First-principles data

compound, symmetry, system, functional, remark, E_form [eV]
K₃WS₄ (potassium tungsten sulfide), "I4̄3m, cubic", "neutral tungsten monovacancy, 32-atom cell, from the pure elements", r2SCAN meta-GGA, -, 4.53
intermetallic V₇Al, "Cmmm, orthorhombic", "neutral aluminum monovacancy, 32-atom cell, Al-rich", r2SCAN meta-GGA, -, 3.42
CaPtP (calcium platinum phosphide), "P2₁3, cubic", "neutral interstitial nitrogen atom, 24-atom cell, from the pure elements", r2SCAN meta-GGA, -, 0.68
Ti2VCN2, I4/mmm, "neutral N-on-C antisite, 30-atom cell, from the pure elements", PET-MAD-S 1.6 (machine-learned potential), -, -1.41
Mo₂RuTe₄ (molybdenum ruthenium telluride), "P1, triclinic", "neutral ruthenium monovacancy (site 2 of 2), 28-atom cell, from the pure elements", DFT (PBEsol), -, 2.29
SrYAl4, F-43m, "neutral Sr vacancy, 24-atom cell, from the pure elements", PET-OMAD-S (machine-learned potential), -, 1.76
SrMgIrGe₂ (strontium magnesium iridium germanide), "I4̄m2, tetragonal", "neutral iridium monovacancy, 25-atom cell, from the pure elements", r2SCAN+SOC, doubtful: it includes the strain energy of another functional's geometry, 0.93
Sn₂TaSSe₅, "Cm, monoclinic", "neutral interstitial lithium atom, 27-atom cell, from the pure elements", N12, doubtful: it includes the strain energy of another functional's geometry, -1.59